Sr<sub>3</sub>Cd<sub>2</sub>As<sub>2</sub>Se<sub>2</sub> (R-3m, #166) by hybrid DFT (HSE06) => calculated least direct gap 1.38 eV, calculated band gap with spin-orbit coupling 1.28 eV